Calculations on Ag2NbO3 in R-3 with r²SCAN+rVV10 yield a calculated band gap Eg of 0.00 eV.

Calculations on MoNi₂S₅ in P-6m2 with r²SCAN+rVV10 yield a calculated band gap Eg of 0.00 eV.